DFT results

Calculations on an O vacancy with added N near the interface of orthorhombic Hf0.5Zr0.5O2(100) on amorphous SiO2 (orthorhombic Hf0.5Zr0.5O2 side, distance to interface 1 = 0.7 Å) with HSE06 (remark: one site in one model; a metastable level; includes a wider rearrangement of the stack; this method missed its lab check) yield an ε(+3/+2) above the valence band of orthorhombic-phase Hf0.5Zr0.5O2 of 2.54 eV, an ε(+2/+1) above the valence band of orthorhombic-phase Hf0.5Zr0.5O2 of 2.37 eV and an ε(+1/0) above the valence band of orthorhombic-phase Hf0.5Zr0.5O2 of 2.91 eV.